[DFT (PBEsol)] TaNb3Co12 [Pmm2, No. 25], -2.4% uniaxial deformation along [010]: density of states within about 0.4 eV of the Fermi level = 1.070 states/eV per atom, energy relative to the unstrained cell = 8.047 meV/atom, uniaxial stress, positive in tension = -9.431 GPa